First-principles data

crystal & symmetry & case & functional & result \\
\hline
TiNbSr₂O₆ & P4/mmm & biaxially strained by +4.5% in the (100) plane & LDA & N(E) within ~0.2 eV of EF 0.206 states/eV per atom; strain energy 57.91 meV/atom; average in-plane normal stress (+ tensile, − compressive) 15.71 GPa \\
B5N3As2 & R3m & - & GFN1-xTB (tight binding) & N(E) within ~0.2 eV of EF 0.023 states/eV per atom \\
Al₄Cu₂NiPt & Pmm2 & [001]–[010] shear strain: +2.25% & r2SCAN & N(E) within ~0.2 eV of EF 0.235 states/eV per atom \\
Zn₂Cd₂S₃Te & Pmmm & - & r2SCAN & N(E) within ~0.2 eV of EF 0.121 states/eV per atom \\
AlAg₂Co & P3m1 & - & LDA & N(E) within ~0.2 eV of EF 0.649 states/eV per atom; mean Fermi speed 3.848 10⁵ m/s; spin polarization P close to the Fermi level -42.25 % \\
NiCoFe & I4mm & - & r2SCAN & N(E) within ~0.2 eV of EF 0.818 states/eV per atom; mean Fermi speed 3.254 10⁵ m/s; spin polarization P close to the Fermi level -68.75 %; maximum atom-resolved spin moment 2.891 μ_B \\
SnInLu & Imma & lattice fixed to that of LuAlSn & PBE & N(E) within ~0.2 eV of EF 0.436 states/eV per atom \\
Pt2Cu3 & R-3m & +2% biaxial strain in the (11-20) plane, other dimensions held & PBEsol & N(E) within ~0.2 eV of EF 0.505 states/eV per atom \\